Q: What does HSE06 give for substitutional Ni on the Mo site with an adjacent H adatom in freestanding single-layer 2H-MoS2 (remark: a hybrid suits the metal reservoir poorly; a lower bound, as the guest's own compounds aren't counted; not checked against measurements)?
A: The formation energy when neutral (Mo-rich, with Ni from fcc Ni and H from H2 gas) is 4.31 eV and the formation energy when neutral (S-rich, with Ni from fcc Ni and H from H2 gas) is 1.39 eV.

Task: estimate the rev-vdW-DF2 result for one Cl adatom on unsupported puckered single-layer GeSe (remark: a carrier spreads over the cell; its spin or shape changed in this method; not checked against measurements).
Answer: formation energy for charge state q = 0, with Cl2 gas as the source -1.12 eV

Task: estimate the rev-vdW-DF2 result for OH on As's site in free-standing monolayer arsenene (buckled honeycomb) (remark: depends on the cell's size; not checked against measurements).
Answer: formation energy when neutral (from O2 gas, H2 gas and solid As) -0.92 eV and charge-neutral formation energy with monolayer-referenced μ_As and element-referenced μ for the rest -0.80 eV

Task: estimate the r2SCAN+rVV10 result for F-for-S substitution in suspended single-layer penta-PdS2 (remark: a lower bound, as the guest's own compounds aren't counted; not checked against measurements).
Answer: formation energy of the neutral defect under S-rich conditions, with μ_F referenced to F2 gas -0.75 eV and formation energy of the neutral defect under Pd-rich conditions, with μ_F referenced to F2 gas -1.07 eV

Task: estimate the rev-vdW-DF2 result for the Br adatom defect in free-standing monolayer MoSe2 (2H phase) (remark: not checked against measurements).
Answer: neutral-state formation energy with the Br chemical potential set to elemental solid Br 0.59 eV

Task: estimate the rev-vdW-DF2 result for substitutional Mg on the Se site in freestanding 2H-WSe2 monolayer (remark: a lower bound, as the guest's own compounds aren't counted; not checked against measurements).
Answer: zero-charge defect formation energy, tungsten-rich growth conditions, bulk hcp Mg as reference phase 2.34 eV and zero-charge defect formation energy, selenium-rich growth conditions, bulk hcp Mg as reference phase 3.08 eV

Task: estimate the HSE06 result for free-standing hexagonal BN monolayer with one N atom replaced by Hf (remark: the same atoms are lower as another defect; depends on the cell's size; a lower bound, as the guest's own compounds aren't counted; not checked against measurements).
Answer: zero-charge defect formation energy, boron-rich growth conditions, bulk hcp Hf as reference phase 7.97 eV and zero-charge defect formation energy, nitrogen-rich growth conditions, bulk hcp Hf as reference phase 10.64 eV

Q: What does rev-vdW-DF2 give for vanadium on Sn's site in free-standing monolayer 1T-SnS2 (remark: a lower bound, as the guest's own compounds aren't counted; not checked against measurements)?
A: The formation energy of the neutral defect under Sn-rich conditions, with μ_V referenced to bcc V is -0.62 eV and the formation energy of the neutral defect under S-rich conditions, with μ_V referenced to bcc V is -1.73 eV.

Q: What does rev-vdW-DF2 give for Si-for-Se substitution in suspended single-layer penta-PdSe2 (remark: not checked against measurements)?
A: The formation energy when neutral (from diamond-structure Si and solid Se) is 0.52 eV.